Computed values

4H-carborundum, Mg atom occupying a Si lattice site (Mg_Si), 4H polytype, charge +1, spin 3/2, on the quasi-cubic site of Si, about C3v symmetry, nucleus: C with 4 Si at 1.90 to 1.92 Å, 3.15 Å from the atom with the most spin by DD-PBE0 on HSE06 geometries => isotropic ¹³C hyperfine coupling constant 2.08 MHz, b(¹³C) (where A∥ = a + 2b) -1.01 MHz, Voronoi spin population of the atom 0.063 electrons